Computed values

| compound | case | method | remark | result |
|---|---|---|---|---|
| clean Cu(111) | C atom (bonded to 2 H and 2 C; one of 2 alike) of intact adsorbed (1,3-cyclohexadiene)(methylcyclopentadienyl)iridium, coverage 0.67 per nm² | r²SCAN+rVV10 | partly dissociated, with a bond stretched by over 18% | shortest C-H bond distance 1.09 Å; longest C–H bond length 1.10 Å; shortest C–C bond 1.51 Å; upper end of the C–C bond-length range 1.54 Å; height h above the top non-H atom of the adsorbate-free slab 4.9 Å |
| bare (110) face of GaAs | C atom (in CH3O; bonded to 3 H and O) of the adsorbed product of the step MeOH → OMe* + H* (MeOH dissociates at a bond to H), coverage 0.74 per nm² | r²SCAN+rVV10 | the product may have lower forms | shortest C-H bond distance 1.09 Å; longest C–H bond length 1.10 Å; bonded C–O distance 1.41 Å; height h above the top non-H atom of the adsorbate-free slab 2.4 Å |
| amorphous InGaZnO4 with 6.9 OH groups/nm² | C atom (in C12H33N4Zr; bonded to 3 H and N; one of 4 alike) of reacted Zr(NEtMe)4 (turned into C12H33N4Zr (with H from the slab, on Ga and O)), coverage 0.43 per nm² | r²SCAN+rVV10 | one small patch, and a learned potential made the glass; the surface is metastable, as it has a lower form; other products may be lower | shortest C-H bond distance 1.09 Å; longest C–H bond length 1.10 Å; bonded C–N distance 1.45 Å; height h above the top non-H atom of the adsorbate-free slab 2.6 Å |
| (0001) surface of AlN with three fluorine atoms for every four outermost aluminum atoms | C atom (bonded to 3 H and N; C-N 1.51 Å) of intact adsorbed SiMe3(NMe2), coverage 1.00 per nm² | r²SCAN+rVV10 | the slab has an unscreened polarization field; a bond of the surface opens | shortest C-H bond distance 1.09 Å; longest C–H bond length 1.10 Å; height h above the top non-H atom of the adsorbate-free slab 0.7 Å |
| fluorine-terminated (101) surface of α-cristobalite SiO2 with 4.9 F atoms/nm² | C atom (in C2H6N; bonded to 3 H and N; one of 2 alike) of reacted ZrCp(NMe2)3 (split into C9H17FN2Zr (with F from the slab, with no bond to the surface) and C2H6N (on Si)), coverage 0.61 per nm² | r²SCAN+rVV10 | other products may be lower | shortest C-H bond distance 1.09 Å; longest C–H bond length 1.10 Å; bonded C–N distance 1.46 Å; height h above the top non-H atom of the adsorbate-free slab 0.8 Å |
| bare bixbyite In2O3(111) | C atom (bonded to 3 H and N; C-N 1.44 Å) of intact adsorbed HfCp(NMe2)3, coverage 0.56 per nm² | r²SCAN+rVV10 | at best metastable, as a reacted form is lower | shortest C-H bond distance 1.09 Å; longest C–H bond length 1.10 Å; height h above the top non-H atom of the adsorbate-free slab 2.7 Å |
| clean Rh(111) | C atom (in CH2; bonded to 2 H, and to 3 Rh of the surface) of the adsorbed product of the step Me* → CH2* + H* (earlier: Me is adsorbed alone), coverage 1.01 per nm² | r²SCAN+rVV10 | the product may have lower forms | shortest C-H bond distance 1.10 Å; longest C–H bond length 1.20 Å; minimum adsorbate–substrate bond length d(C–Rh) 2.01 Å; maximum C–Rh bond distance to the substrate 2.17 Å; height h above the top non-H atom of the adsorbate-free slab 1.5 Å |
| bare (111) face of Cu2O | C atom (in C3H7Cl2Si; bonded to 2 H and 2 C) of reacted Si(nPr)Cl3 (split into C3H7Cl2Si (on Cu and O) and Cl (on Cu)), coverage 0.81 per nm² | r²SCAN+rVV10 | another termination may be more stable; the surface is metastable, as it has a lower form; includes a rearrangement of the slab; other products may be lower | shortest C-H bond distance 1.09 Å; longest C–H bond length 1.10 Å; shortest C–C bond 1.52 Å; upper end of the C–C bond-length range 1.54 Å; height h above the top non-H atom of the adsorbate-free slab 2.5 Å |
| clean W(110) | C atom (in CH3; bonded to 3 H, and to 3 W of the surface) of the adsorbed product of the step GaMe3 → GaMe2* + Me*, coverage 0.88 per nm² | r²SCAN+rVV10 | the product may have lower forms | shortest C-H bond distance 1.11 Å; longest C–H bond length 1.12 Å; minimum adsorbate–substrate bond length d(C–W) 2.27 Å; maximum C–W bond distance to the substrate 2.42 Å; height h above the top non-H atom of the adsorbate-free slab 1.7 Å |
| fluorine-terminated m-HfO2(001) with a bridging F density of 7.6 nm⁻² | C atom (bonded to 2 H and C, and to Hf of the surface) of intact adsorbed C2H4, coverage 0.95 per nm² | r²SCAN+rVV10 | one of several forms of this termination; the surface is metastable, as it has a lower form | shortest C-H bond distance 1.08 Å; longest C–H bond length 1.09 Å; C–C bond length 1.33 Å; bond length between adsorbate C and surface Hf 2.90 Å; height h above the top non-H atom of the adsorbate-free slab 1.4 Å |
| a-Si3N4 carrying 4.3 F and 4.3 NH per square nanometre | C atom (bonded to 3 H and N; one of 8 alike) of intact adsorbed Hf(NMe2)4, coverage 0.86 per nm² | r²SCAN+rVV10 | one small patch, and a learned potential made the glass; the surface is metastable, as it has a lower form | shortest C-H bond distance 1.09 Å; longest C–H bond length 1.10 Å; bonded C–N distance 1.45 Å; height h above the top non-H atom of the adsorbate-free slab 2.3 Å |